1. CCCCC_ad → CCCC_ad + Cad step on the Al-terminated γ-TiAl(110) slab: rev-vdW-DF2 (remark: the saddle has no imaginary mode on a rigid slab) transition-state C–C bond length for the bond being broken 2.31 Å, Bader charge on the adsorbate in the transition state (net) -6.54 e, zero-point vibrational energy correction to the forward reaction barrier -0.07 eV
2. the reaction C2* → 2 C* on Si-terminated Mo3Si(110): rev-vdW-DF2 transition-state C–C bond length for the bond being broken 2.10 Å, imaginary frequency of the transition state (magnitude, rigid slab) 296 cm^-1, Bader charge on the adsorbate in the transition state (net) -2.58 e, zero-point vibrational energy correction to the forward reaction barrier -0.08 eV
3. the reaction CHC(CH)OH* → CHCOH* + CH* on Ni(111): rev-vdW-DF2 (remark: the barrier may be too low, as DFT didn't follow the whole path) transition-state C–C bond length for the bond being broken 1.92 Å, imaginary frequency of the transition state (magnitude, rigid slab) 234 cm^-1, Bader charge on the adsorbate in the transition state (net) -0.78 e, zero-point vibrational energy correction to the forward reaction barrier -0.06 eV
4. scission of surface-bound CH2CC into surface-bound CH2C and a carbon adatom on the Al termination of Al3Ti(110): rev-vdW-DF2 (remark: the saddle has no imaginary mode on a rigid slab) transition-state C–C bond length for the bond being broken 2.22 Å, Bader charge on the adsorbate in the transition state (net) -3.51 e, zero-point vibrational energy correction to the forward reaction barrier -0.03 eV
5. ring-opening of surface-bound cyclo[C(CCH2)CCCHCH] into CH2CC(C)CHCHC* on the nickel/silicon-terminated (111) facet of NiSi: rev-vdW-DF2 (remark: the surface itself rearranges; the barrier may be too low, as DFT didn't follow the whole path; a much lower path may exist) transition-state C–C bond length for the bond being broken 2.04 Å, imaginary frequency of the transition state (magnitude, rigid slab) 152 cm^-1, Bader charge on the adsorbate in the transition state (net) -3.40 e, zero-point vibrational energy correction to the forward reaction barrier -0.07 eV
6. the reaction CH2CC* → CH2* + C2* on Si-terminated C49-TiSi2(021) (axes a < c < b): rev-vdW-DF2 transition-state C–C bond length for the bond being broken 2.21 Å, imaginary frequency of the transition state (magnitude, rigid slab) 295 cm^-1, Bader charge on the adsorbate in the transition state (net) -2.91 e, zero-point vibrational energy correction to the forward reaction barrier -0.09 eV
7. CHCC(O)CHC* dissociation into CCHCO* and CHC* on Ir(211): rev-vdW-DF2 transition-state C–C bond length for the bond being broken 1.98 Å, imaginary frequency of the transition state (magnitude, rigid slab) 475 cm^-1, Bader charge on the adsorbate in the transition state (net) -0.83 e, zero-point vibrational energy correction to the forward reaction barrier -0.09 eV
8. C2H2 fragmentation from the adsorbed state to give 2 CH* on Si-terminated, (210)-oriented TiSi (cell edges b < c < a): rev-vdW-DF2 transition-state C–C bond length for the bond being broken 2.15 Å, imaginary frequency of the transition state (magnitude, rigid slab) 423 cm^-1, Bader charge on the adsorbate in the transition state (net) -2.20 e, zero-point vibrational energy correction to the forward reaction barrier -0.11 eV
9. CHCHCCH* dissociation into C2H2* and CHC* on Mo(110): rev-vdW-DF2 transition-state C–C bond length for the bond being broken 1.85 Å, imaginary frequency of the transition state (magnitude, rigid slab) 272 cm^-1, Bader charge on the adsorbate in the transition state (net) -2.13 e, zero-point vibrational energy correction to the forward reaction barrier -0.05 eV
10. CCHCCHCHCHCO* dissociation into CHCHCHCCHC* and CO* on Rh(111): rev-vdW-DF2 transition-state C–C bond length for the bond being broken 1.81 Å, imaginary frequency of the transition state (magnitude, rigid slab) 416 cm^-1, Bader charge on the adsorbate in the transition state (net) -0.75 e, zero-point vibrational energy correction to the forward reaction barrier -0.09 eV
11. formation of surface-bound CHCHCHCHC from adsorbed cyclo[CCHCHCHCH] on the Si termination of PtSi(011) (lattice constants b < a < c): rev-vdW-DF2 transition-state C–C bond length for the bond being broken 2.59 Å, imaginary frequency of the transition state (magnitude, rigid slab) 376 cm^-1, Bader charge on the adsorbate in the transition state (net) -1.47 e, zero-point vibrational energy correction to the forward reaction barrier -0.11 eV
12. the reaction CCCCC* → CCCC* + C* on Al-terminated RuAl(100): rev-vdW-DF2 (remark: a much lower path may exist) transition-state C–C bond length for the bond being broken 2.14 Å, imaginary frequency of the transition state (magnitude, rigid slab) 281 cm^-1, Bader charge on the adsorbate in the transition state (net) -3.43 e, zero-point vibrational energy correction to the forward reaction barrier -0.06 eV
13. the reaction CHCHCHCCO* → CHCHCH* + CCO* on Cu(111): rev-vdW-DF2 transition-state C–C bond length for the bond being broken 2.15 Å, imaginary frequency of the transition state (magnitude, rigid slab) 239 cm^-1, Bader charge on the adsorbate in the transition state (net) -1.10 e, zero-point vibrational energy correction to the forward reaction barrier -0.04 eV
14. CH3C(C)CHCCH2* dissociation into CH3C(C)CH* and CH2C* on Ru(0001): rev-vdW-DF2 transition-state C–C bond length for the bond being broken 1.89 Å, imaginary frequency of the transition state (magnitude, rigid slab) 406 cm^-1, Bader charge on the adsorbate in the transition state (net) -1.00 e, zero-point vibrational energy correction to the forward reaction barrier -0.06 eV
15. CHCHCHCHCCCHCH* → CHCHCCCHCH* + C2H2* step on the Si-terminated IrSi(011) surface, indexed with b < a < c: rev-vdW-DF2 transition-state C–C bond length for the bond being broken 2.07 Å, imaginary frequency of the transition state (magnitude, rigid slab) 419 cm^-1, Bader charge on the adsorbate in the transition state (net) -2.35 e, zero-point vibrational energy correction to the forward reaction barrier -0.08 eV
16. reaction CH2C* → CH2* + C* on Si-terminated HfSi(210) (axes b < c < a): rev-vdW-DF2 transition-state C–C bond length for the bond being broken 2.31 Å, imaginary frequency of the transition state (magnitude, rigid slab) 360 cm^-1, Bader charge on the adsorbate in the transition state (net) -2.60 e, zero-point vibrational energy correction to the forward reaction barrier -0.09 eV